Computed values

Task: estimate the rev-vdW-DF2 result for rutile-type nickel fluoride (remark: open d shells are described poorly without a U).
Answer: nearest-neighbor F-F distance 2.604 Å, minimum F-Ni distance 2.000 Å and nearest-neighbor Ni-Ni distance 3.081 Å

Q: What does rev-vdW-DF2 give for palladium(II) fluoride (space group Pbca) (remark: open d shells are described poorly without a U)?
A: The nearest-neighbor F-F distance is 2.818 Å and the minimum F-Pd distance is 2.156 Å.

Q: What does rev-vdW-DF2 give for tungsten oxytetrafluoride (space group I4) (remark: has imaginary modes)?
A: The nearest-neighbor F-F distance is 2.591 Å, the minimum F-O distance is 2.665 Å, the minimum F-W distance is 1.859 Å and the minimum O-W distance is 1.733 Å.